First-principles data

Within r2SCAN+rVV10, HfMoO5 (No. 85) is found to have a crystal density of 5.94 g/cm3, a ΔE vs. competing phases of 88 meV per atom and an energy of cohesion of 6.61 eV atom⁻¹.
Within LDA, V2NiIn5 (No. 127) is found to have a crystal density of 8.73 g/cm3, a ΔE vs. competing phases of 128 meV per atom and a density of states at the Fermi level of 0.28 per eV per atom.